Simulation summary

When C16 RhZr2 (structure optimized with r2SCAN) is calculated with LAK + Boltzmann transport with a constant relaxation time (remark: the same calculation in r2SCAN missed its lab check on Hall coefficients for a constant mean free path; the lattice has imaginary phonons at 295 K in one or more functionals), the 295 K ordinary Hall coeff. (low field, B along a, − for electrons, + for holes) is 1.78 ×10⁻¹⁰ m³/C, the low-field ordinary Hall coefficient RH at 295 K for B ∥ c is -1.53 ×10⁻¹⁰ m³/C and the ordinary RH at 295 K (low-field limit, directional average, negative if electron-like) is 0.678 ×10⁻¹⁰ m³/C.
When SrAu2Si2 in I4/mmm (r2SCAN structure) is calculated with r2SCAN + Boltzmann transport with a constant mean free path (remark: this method missed its lab check; the bands' parts of the mean Hall coefficient nearly cancel, so unequal scattering could change even its sign), the 295 K ordinary Hall coeff. (low field, B along a, − for electrons, + for holes) is 0.388 ×10⁻¹⁰ m³/C, the low-field ordinary Hall coefficient RH at 295 K for B ∥ c is -1.26 ×10⁻¹⁰ m³/C and the ordinary RH at 295 K (low-field limit, directional average, negative if electron-like) is -0.162 ×10⁻¹⁰ m³/C.
We ran PBEsol + Boltzmann transport with a constant relaxation time on Pu2C3-type Y2C3 (structure optimized with r2SCAN) (remark: the same calculation in r2SCAN missed its lab check on Hall coefficients for a constant mean free path) and found that its ordinary low-field Hall coefficient RH at 295 K (negative for electrons) is 20.6 ×10⁻¹⁰ m³/C.
When Pd15P2 in R-3 (r2SCAN structure) is calculated with PBEsol + Boltzmann transport with a constant mean free path (remark: the same calculation in r2SCAN missed its lab check; the mean Hall coefficient's sign depends on the scattering that is assumed), the 295 K ordinary Hall coeff. (low field, B along a, − for electrons, + for holes) is 0.927 ×10⁻¹⁰ m³/C, the low-field ordinary Hall coefficient RH at 295 K for B ∥ c is -2.53 ×10⁻¹⁰ m³/C and the ordinary RH at 295 K (low-field limit, directional average, negative if electron-like) is -0.225 ×10⁻¹⁰ m³/C.
We ran HSE06 + Boltzmann transport with a constant mean free path on ZrNiBi in F-43m (r2SCAN structure) (remark: the same calculation in r2SCAN missed its lab check) and found that its ordinary low-field Hall coefficient RH at 295 K (negative for electrons) is -2.40 ×10⁻¹⁰ m³/C.
We ran HSE06 + Boltzmann transport with a constant mean free path on NbIrSi in Pnma (r2SCAN structure, axes b < a < c) (remark: the same calculation in r2SCAN missed its lab check; a component's sign depends on the scattering that is assumed) and found that its 295 K ordinary Hall coeff. (low field, B along a, − for electrons, + for holes) is -2.34 ×10⁻¹⁰ m³/C, its 295 K ordinary Hall coeff. (low field, B along b, − for electrons, + for holes) is 0.340 ×10⁻¹⁰ m³/C, its low-field ordinary Hall coefficient RH at 295 K for B ∥ c is -13.2 ×10⁻¹⁰ m³/C and its ordinary RH at 295 K (low-field limit, directional average, negative if electron-like) is -5.05 ×10⁻¹⁰ m³/C.
We ran r2SCAN + Boltzmann transport with a constant relaxation time on Cs in Fm-3m (structure optimized with r2SCAN) (remark: this method missed its lab check on Hall coefficients for a constant mean free path) and found that its ordinary low-field Hall coefficient RH at 295 K (negative for electrons) is -7.44 ×10⁻¹⁰ m³/C.
When ScCuSi in Pnma (r2SCAN structure, axes b < a < c) is calculated with r2SCAN + Boltzmann transport with a constant mean free path (remark: this method missed its lab check; the bands' parts of the mean Hall coefficient nearly cancel, so unequal scattering could change even its sign), the 295 K ordinary Hall coeff. (low field, B along a, − for electrons, + for holes) is 4.70 ×10⁻¹⁰ m³/C, the 295 K ordinary Hall coeff. (low field, B along b, − for electrons, + for holes) is -1.95 ×10⁻¹⁰ m³/C, the low-field ordinary Hall coefficient RH at 295 K for B ∥ c is 13.3 ×10⁻¹⁰ m³/C and the ordinary RH at 295 K (low-field limit, directional average, negative if electron-like) is 5.34 ×10⁻¹⁰ m³/C.
When La3Ge3Cl2 in C2/m (structure optimized with r2SCAN, axes chosen so that a > c > b) is calculated with LAK + Boltzmann transport with a constant relaxation time (remark: the same calculation in r2SCAN missed its lab check on Hall coefficients for a constant mean free path; without dispersion, so weakly bound layers or chains may lie too far apart; the mean Hall coefficient's sign depends on the scattering that is assumed; so anisotropic that a polycrystal's value can lie far from the mean), the ordinary RH at 295 K (low-field limit, directional average, negative if electron-like) is -4.59 ×10⁻¹⁰ m³/C.
When Bi4I in C2/m (structure optimized with r2SCAN, axes chosen so that a > c > b) is calculated with HSE06 + Boltzmann transport with a constant relaxation time (remark: the same calculation in r2SCAN missed its lab check on Hall coefficients for a constant mean free path; without dispersion, so weakly bound layers or chains may lie too far apart; the mean Hall coefficient's sign depends on the scattering that is assumed; so anisotropic that a polycrystal's value can lie far from the mean), the ordinary RH at 295 K (low-field limit, directional average, negative if electron-like) is -8.08 ×10⁻¹⁰ m³/C.
When V2Nb4Si5 in Ibam (crystal structure from r2SCAN, cell edges c, a, b in order of increasing length) is calculated with PBEsol + Boltzmann transport with a constant relaxation time (remark: the same calculation in r2SCAN missed its lab check on Hall coefficients for a constant mean free path; a component's sign depends on the scattering that is assumed), the 295 K ordinary Hall coeff. (low field, B along a, − for electrons, + for holes) is -5.38 ×10⁻¹⁰ m³/C, the 295 K ordinary Hall coeff. (low field, B along b, − for electrons, + for holes) is -3.28 ×10⁻¹⁰ m³/C, the low-field ordinary Hall coefficient RH at 295 K for B ∥ c is -2.76 ×10⁻¹⁰ m³/C and the ordinary RH at 295 K (low-field limit, directional average, negative if electron-like) is -3.81 ×10⁻¹⁰ m³/C.
When NiAs-type ScTe in P63/mmc is calculated with r2SCAN + Boltzmann transport with electron-phonon scattering (remark: this method missed its lab check on Hall coefficients for a constant mean free path; without dispersion, so weakly bound layers or chains may lie too far apart; so anisotropic that a polycrystal's value can lie far from the mean), the 295 K ordinary Hall coeff. (low field, B along a, − for electrons, + for holes) is -2.03 ×10⁻¹⁰ m³/C, the low-field ordinary Hall coefficient RH at 295 K for B ∥ c is 7.06 ×10⁻¹⁰ m³/C, the ordinary RH at 295 K (low-field limit, directional average, negative if electron-like) is 0.997 ×10⁻¹⁰ m³/C and the phonon-limited μH at 295 K (from directional averages) is 2.3 cm2/V·s.
We ran PBEsol + Boltzmann transport with a constant relaxation time on hexagonal Laves phase Ir2Mg (structure optimized with r2SCAN) (remark: the same calculation in r2SCAN missed its lab check on Hall coefficients for a constant mean free path) and found that its 295 K ordinary Hall coeff. (low field, B along a, − for electrons, + for holes) is 1.99 ×10⁻¹⁰ m³/C, its low-field ordinary Hall coefficient RH at 295 K for B ∥ c is 5.21 ×10⁻¹⁰ m³/C and its ordinary RH at 295 K (low-field limit, directional average, negative if electron-like) is 3.06 ×10⁻¹⁰ m³/C.
When RhB in P63/mmc (structure optimized with r2SCAN) is calculated with r2SCAN + Boltzmann transport with a constant relaxation time (remark: this method missed its lab check on Hall coefficients for a constant mean free path; a component's sign depends on the scattering that is assumed), the 295 K ordinary Hall coeff. (low field, B along a, − for electrons, + for holes) is 3.11 ×10⁻¹⁰ m³/C, the low-field ordinary Hall coefficient RH at 295 K for B ∥ c is 0.654 ×10⁻¹⁰ m³/C and the ordinary RH at 295 K (low-field limit, directional average, negative if electron-like) is 2.29 ×10⁻¹⁰ m³/C.
When CsCl-type BeTi is calculated with RPBE + Boltzmann transport with electron-phonon scattering (remark: the same calculation in r2SCAN missed its lab check on Hall coefficients for a constant mean free path), the ordinary low-field Hall coefficient RH at 295 K (negative for electrons) is 14.0 ×10⁻¹⁰ m³/C and the lattice-scattering-limited Hall mobility at 295 K is 58 cm2/V·s.
When SnMo6S8 in R-3 (r2SCAN structure) is calculated with PBEsol + Boltzmann transport with a constant mean free path (remark: the same calculation in r2SCAN missed its lab check; the mean Hall coefficient's sign depends on the scattering that is assumed), the 295 K ordinary Hall coeff. (low field, B along a, − for electrons, + for holes) is -0.909 ×10⁻¹⁰ m³/C, the low-field ordinary Hall coefficient RH at 295 K for B ∥ c is 1.63 ×10⁻¹⁰ m³/C and the ordinary RH at 295 K (low-field limit, directional average, negative if electron-like) is -0.063 ×10⁻¹⁰ m³/C.
When α-Nb2C in Pnma (structure optimized with r2SCAN, axes chosen so that a > c > b) is calculated with r2SCAN + Boltzmann transport with a constant mean free path (remark: this method missed its lab check), the 295 K ordinary Hall coeff. (low field, B along a, − for electrons, + for holes) is -12.5 ×10⁻¹⁰ m³/C, the 295 K ordinary Hall coeff. (low field, B along b, − for electrons, + for holes) is -23.3 ×10⁻¹⁰ m³/C, the low-field ordinary Hall coefficient RH at 295 K for B ∥ c is -11.0 ×10⁻¹⁰ m³/C and the ordinary RH at 295 K (low-field limit, directional average, negative if electron-like) is -15.6 ×10⁻¹⁰ m³/C.
When In2IrBa in Cmcm (after r2SCAN structural relaxation, unit cell with a < c < b) is calculated with HSE06 + Boltzmann transport with a constant mean free path (remark: the same calculation in r2SCAN missed its lab check; a component's sign depends on the scattering that is assumed; so anisotropic that a polycrystal's value can lie far from the mean), the 295 K ordinary Hall coeff. (low field, B along a, − for electrons, + for holes) is -1.64 ×10⁻¹⁰ m³/C, the 295 K ordinary Hall coeff. (low field, B along b, − for electrons, + for holes) is 1.62 ×10⁻¹⁰ m³/C, the low-field ordinary Hall coefficient RH at 295 K for B ∥ c is 3.65 ×10⁻¹⁰ m³/C and the ordinary RH at 295 K (low-field limit, directional average, negative if electron-like) is 1.21 ×10⁻¹⁰ m³/C.
We ran HSE06 + Boltzmann transport with a constant mean free path on CsK2 in P63/mmc (r2SCAN structure) (remark: the same calculation in r2SCAN missed its lab check) and found that its 295 K ordinary Hall coeff. (low field, B along a, − for electrons, + for holes) is -6.88 ×10⁻¹⁰ m³/C, its low-field ordinary Hall coefficient RH at 295 K for B ∥ c is 0.008 ×10⁻¹⁰ m³/C and its ordinary RH at 295 K (low-field limit, directional average, negative if electron-like) is -4.59 ×10⁻¹⁰ m³/C.
When SrIrP in P213 (r2SCAN structure) is calculated with r2SCAN + Boltzmann transport with a constant mean free path (remark: this method missed its lab check), the ordinary low-field Hall coefficient RH at 295 K (negative for electrons) is 9.69 ×10⁻¹⁰ m³/C.
We ran LAK + Boltzmann transport with a constant relaxation time on In8RhLa2 in P4/mmm (structure optimized with r2SCAN) (remark: the same calculation in r2SCAN missed its lab check on Hall coefficients for a constant mean free path; so anisotropic that a polycrystal's value can lie far from the mean) and found that its 295 K ordinary Hall coeff. (low field, B along a, − for electrons, + for holes) is -2.55 ×10⁻¹⁰ m³/C, its low-field ordinary Hall coefficient RH at 295 K for B ∥ c is -4.69 ×10⁻¹⁰ m³/C and its ordinary RH at 295 K (low-field limit, directional average, negative if electron-like) is -3.26 ×10⁻¹⁰ m³/C.
When GaPdLu in Pnma (r²SCAN geometry, b < a < c setting) is calculated with PBEsol + Boltzmann transport with a constant mean free path (remark: the same calculation in r2SCAN missed its lab check; a component's sign depends on the scattering that is assumed; may not be converged; so anisotropic that a polycrystal's value can lie far from the mean), the 295 K ordinary Hall coeff. (low field, B along a, − for electrons, + for holes) is 0.098 ×10⁻¹⁰ m³/C, the 295 K ordinary Hall coeff. (low field, B along b, − for electrons, + for holes) is -0.497 ×10⁻¹⁰ m³/C, the low-field ordinary Hall coefficient RH at 295 K for B ∥ c is -0.326 ×10⁻¹⁰ m³/C and the ordinary RH at 295 K (low-field limit, directional average, negative if electron-like) is -0.242 ×10⁻¹⁰ m³/C.
When Tl2Ba in P63/mmc (structure optimized with r2SCAN) is calculated with r2SCAN + SOC + Boltzmann transport with a constant relaxation time (remark: the same calculation in r2SCAN missed its lab check on Hall coefficients for a constant mean free path; the mean Hall coefficient's sign depends on the scattering that is assumed), the 295 K ordinary Hall coeff. (low field, B along a, − for electrons, + for holes) is -95.6 ×10⁻¹⁰ m³/C, the low-field ordinary Hall coefficient RH at 295 K for B ∥ c is -132 ×10⁻¹⁰ m³/C and the ordinary RH at 295 K (low-field limit, directional average, negative if electron-like) is -108 ×10⁻¹⁰ m³/C.
We ran HSE06 + Boltzmann transport with a constant relaxation time on PtScP in Pnma (r²SCAN geometry, b < a < c setting) (remark: the same calculation in r2SCAN missed its lab check on Hall coefficients for a constant mean free path; its Fermi surface is small, so slight doping could change this greatly) and found that its 295 K ordinary Hall coeff. (low field, B along a, − for electrons, + for holes) is 61.5 ×10⁻¹⁰ m³/C, its 295 K ordinary Hall coeff. (low field, B along b, − for electrons, + for holes) is 21.1 ×10⁻¹⁰ m³/C, its low-field ordinary Hall coefficient RH at 295 K for B ∥ c is -90.0 ×10⁻¹⁰ m³/C and its ordinary RH at 295 K (low-field limit, directional average, negative if electron-like) is -2.44 ×10⁻¹⁰ m³/C.